| Compound | Symmetry | Functional | Result |
|---|---|---|---|
| VGe | P213 | r²SCAN | bulk modulus 168 GPa |
| Pnma Ni2Ge(001) on I4/mcm Ba3SiO5(112) | - | r2SCAN+rVV10 | shortest interfacial contact distance 1.89 Å; interface dipole barrier 2.74 eV |